First-principles data

compound, symmetry, system, method, m_h* (harmonic average over directions) [m₀]
Al2Se5, No. 12, under 3 GPa, LDA, 0.733